formula  case  theory  remark  stable charge across the gap of 4H-SiC [e]
carbon dangling bond (three silicon neighbors) with added hydrogen near the interface between SiO₂ and the (112̄0) face of 4H-SiC  interface 1, depth 0.9 Å on the 4H-SiC side  r2SCAN meta-GGA  one site in one model; shallow levels aren't counted; a lower structure may be missing  0.00